Q: What does PBEsol on r2SCAN geometries give for Be dissolved in RuSi (Pm3̄m, cubic) (rich limits from the elemental reference phases or the onset of spontaneous vacancy formation, neglecting secondary compound phases) (remark: the same calculation in r2SCAN missed its lab check; this route is in doubt)?
A: The activation energy for Ru-vacancy-mediated diffusion at equilibrium under Ru-rich conditions, referenced to the most stable site is 8.12 eV and the Q (V_Ru mechanism, equilibrium, Si-rich, from the most stable site) is 5.36 eV.